Simulation summary

With GFN1-xTB (tight binding), we obtain for orthorhombic ordered Hf0.5Ti0.5VN2 (Pmm2) (-1.6% uniaxial strain along [001]) an elastic strain energy of 1.133 meV/atom and a σ (uniaxial, tension positive) of -4.084 GPa.

With PET-OMat-S (machine-learned potential), we obtain for Y3Sc2SiTe5 (C2/m) (+1.6% biaxial strain in the (010) plane) an elastic strain energy of 5.053 meV/atom and a direction-averaged in-plane stress σ_ip (positive for tension) of 1.661 GPa.

With PET-OMat-S (machine-learned potential), we obtain for L12 TaCo3 (Pm-3m) (+2.25% shear strain between [001] and [110]) an elastic strain energy of 3.154 meV/atom and a shear stress component of 3.716 GPa.

Calculations on cubic Li3SeH (Pm-3m) (+0.5% biaxial strain in the (111) plane) with PBEsol yield an elastic strain energy of 0.083 meV/atom and a direction-averaged in-plane stress σ_ip (positive for tension) of 0.528 GPa.

With SevenNet-l3i5 (machine-learned potential), we obtain for rhombohedral ordered Cd0.4Zn0.6S0.6Se0.4 (R3m) (+1.6% uniaxial strain along [0001]) an elastic strain energy of 1.504 meV/atom and a σ (uniaxial, tension positive) of 1.277 GPa.

With PET-OMat-S (machine-learned potential), we obtain for Ti2CuAl (Pmmm) (+3% biaxial strain in the (001) plane, other dimensions held) an elastic strain energy of 21.95 meV/atom and a direction-averaged in-plane stress σ_ip (positive for tension) of 7.147 GPa.

With LDA, we obtain for rock-salt GaN (Fm-3m) (-1.5% biaxial strain in the (110) plane) an elastic strain energy of 7.917 meV/atom and a direction-averaged in-plane stress σ_ip (positive for tension) of -9.045 GPa.

Calculations on La2YCu3O6 (C2/m) (-1.5% biaxial strain in the (001) plane) with PBEsol yield an elastic strain energy of 2.541 meV/atom and a direction-averaged in-plane stress σ_ip (positive for tension) of -1.538 GPa.

Calculations on TaTiMoPd (P4mm) (+4.5% shear strain between [100] and [001]) with EAM (force field) yield an elastic strain energy of 9.822 meV/atom and a shear stress component of 4.122 GPa.

With PET-OMat-S (machine-learned potential), we obtain for trigonal ordered Mg0.125Hg0.875S0.5Se0.5 (P3m1) (-1.2% biaxial strain in the (11-20) plane) an elastic strain energy of 1.680 meV/atom and a direction-averaged in-plane stress σ_ip (positive for tension) of -0.787 GPa.

Calculations on rhombohedral ordered In0.5Ga0.5S0.5Se0.5 (R3m) (+1.6% biaxial strain in the (0001) plane) with LDA yield an elastic strain energy of 4.005 meV/atom and a direction-averaged in-plane stress σ_ip (positive for tension) of 1.601 GPa.

With MACE-MPA-0 (machine-learned potential), we obtain for trigonal ordered Sn2PbS0.5Te2.5 (P3m1) (+3% uniaxial strain along [11-20], other dimensions held) an elastic strain energy of 3.683 meV/atom and a σ (uniaxial, tension positive) of 1.443 GPa.

Calculations on TiZnAl (P63/mmc) (+2% uniaxial strain along [1-100], other dimensions held) with r2SCAN yield an elastic strain energy of 4.345 meV/atom and a σ (uniaxial, tension positive) of 4.409 GPa.

Calculations on monoclinic ordered In0.5Ga0.5P0.75As0.25 (Pm) (-0.75% biaxial strain in the (001) plane) with SevenNet-l3i5 (machine-learned potential) yield an elastic strain energy of 1.008 meV/atom and a direction-averaged in-plane stress σ_ip (positive for tension) of -0.889 GPa.

Calculations on PbSnS2 (Amm2) (-1% biaxial strain in the (001) plane) with r²SCAN+rVV10 yield an elastic strain energy of 2.047 meV/atom and a direction-averaged in-plane stress σ_ip (positive for tension) of -1.343 GPa.

Calculations on monoclinic C14H18Au2Cl4N2 (C2/m) (+1.5% biaxial strain in the (001) plane) with PET-OMat-S+D3(BJ) (machine-learned potential) yield an elastic strain energy of 0.519 meV/atom and a direction-averaged in-plane stress σ_ip (positive for tension) of 0.371 GPa.

With PBEsol, we obtain for a sheet of PbFI (+2% uniaxial strain in its plane, at right angles to a shortest lattice vector) an elastic strain energy of 1.353 meV/atom and a uniaxial stress (tension positive) of 0.862 N/m.

With PET-OMat-S (machine-learned potential), we obtain for monoclinic Ir2SnPb7 (Cm) (+1.5% biaxial strain in the (001) plane) an elastic strain energy of 3.251 meV/atom and a direction-averaged in-plane stress σ_ip (positive for tension) of 1.230 GPa.

With AM05, we obtain for chalcopyrite CdSnAs2 (+3% biaxial strain in the (001) plane, other dimensions held) an elastic strain energy of 16.78 meV/atom and a direction-averaged in-plane stress σ_ip (positive for tension) of 3.015 GPa.

Calculations on orthorhombic ordered Ba0.5Sr0.5ZrO3 (Amm2) (+2% biaxial strain in the (100) plane) with PBEsol yield an elastic strain energy of 10.52 meV/atom and a direction-averaged in-plane stress σ_ip (positive for tension) of 5.747 GPa.

Calculations on ScAuAl (P-62c) (+0.8% biaxial strain in the (10-10) plane) with r2SCAN (remark: doubtful: the k-mesh, or the interpolation on it, may be too coarse) yield an elastic strain energy of 1.336 meV/atom.

Calculations on triclinic ReWCr10 (P-1) (+2% biaxial strain in the (001) plane) with PET-OMat-S (machine-learned potential) yield an elastic strain energy of 13.09 meV/atom and a direction-averaged in-plane stress σ_ip (positive for tension) of 8.289 GPa.

Calculations on Rb2PdH6 (Fm-3m) (-1% biaxial strain in the (001) plane) with r2SCAN yield an elastic strain energy of 0.286 meV/atom and a direction-averaged in-plane stress σ_ip (positive for tension) of -0.269 GPa.

With PBEsol, we obtain for Zn4SiGe3O12 (Cm) (+1% biaxial strain in the (010) plane) an elastic strain energy of 0.589 meV/atom and a direction-averaged in-plane stress σ_ip (positive for tension) of 0.927 GPa.